Simulation summary

Fe3Al (space group I4/mmm) by r2SCAN meta-GGA -> width of hyperbolic range 0.00 eV, mean interband ε2 from 800 to 2500 nm 20
SrPdGaSn (space group R3m) by r2SCAN meta-GGA -> width of hyperbolic range 0.00 eV, mean interband ε2 from 800 to 2500 nm 19
Mg2CuGa (space group P21/m) by r2SCAN meta-GGA -> width of hyperbolic range 0.00 eV, mean interband ε2 from 800 to 2500 nm 38
ErPt2Sn (space group P63/mmc) by r2SCAN meta-GGA -> width of hyperbolic range 0.00 eV, mean interband ε2 from 800 to 2500 nm 26
LiCd3 (space group P63/mmc) by r2SCAN meta-GGA -> width of hyperbolic range 0.00 eV, mean interband ε2 from 800 to 2500 nm 40
YNiSn3 (space group I4mm) by r2SCAN meta-GGA -> width of hyperbolic range 0.00 eV, mean interband ε2 from 800 to 2500 nm 49
Ta2Mo9 (space group C2/m) by r2SCAN meta-GGA -> width of hyperbolic range 0.00 eV, mean interband ε2 from 800 to 2500 nm 35
LiYbPd2Sn4 (space group Amm2) by r2SCAN meta-GGA -> width of hyperbolic range 0.00 eV, mean interband ε2 from 800 to 2500 nm 35
Y3MgNi8 (space group R3m) by r2SCAN meta-GGA -> width of hyperbolic range 0.00 eV, mean interband ε2 from 800 to 2500 nm 52
CaMgAuIn (space group C2/m) by r2SCAN meta-GGA -> width of hyperbolic range 0.00 eV, mean interband ε2 from 800 to 2500 nm 35
Ho4Ni13C4 (space group Cmmm) by r2SCAN meta-GGA -> width of hyperbolic range 0.00 eV, mean interband ε2 from 800 to 2500 nm 38
Ti6Nb2Mo (space group P-3m1) by r2SCAN meta-GGA -> width of hyperbolic range 0.00 eV, mean interband ε2 from 800 to 2500 nm 45